{"compound": "HfGeO4", "space_group": "P2/c", "method": "GGA-PBE", "mass density [g cm⁻³]": 6.986, "mean nearest-neighbour distance [angstrom]": 1.931, "unit cell dimension a [angstrom]": 5.457, "unit cell dimension b [angstrom]": 5.475, "c [angstrom]": 5.698, "β angle of the conventional unit cell [deg]": 118.4}
{"compound": "PbSbAsO6", "space_group": "P312", "method": "GGA-PBE", "mass density [g cm⁻³]": 6.472, "mean nearest-neighbour distance [angstrom]": 1.977, "unit cell dimension a [angstrom]": 5.186, "c [angstrom]": 5.505, "average bond length from Sb to its 6 closest atoms [angstrom]": 2.017, "average bond length from As to its 6 closest atoms [angstrom]": 1.884}
{"compound": "ScYO3 (scandium yttrium oxide)", "space_group": "C2/m", "method": "GGA-PBEsol", "mass density [g cm⁻³]": 4.976, "mean nearest-neighbour distance [angstrom]": 2.121, "unit cell dimension a [angstrom]": 12.75, "unit cell dimension b [angstrom]": 3.546, "c [angstrom]": 6.031, "β angle of the conventional unit cell [deg]": 117.1, "measured": "ScYO3 (perovskite, Pnma): density = 4.931 g/cm³ (from unit-cell volume)"}
{"compound": "Sc2Ge2Se3S2", "space_group": "P-3m1", "method": "rev-vdW-DF2", "mass density [g cm⁻³]": 4.456, "mean nearest-neighbour distance [angstrom]": 2.681, "unit cell dimension a [angstrom]": 3.841, "c [angstrom]": 15.64, "average bond length from Se to its 3 closest atoms [angstrom]": 2.665, "average bond length from S to its 3 closest atoms [angstrom]": 2.730}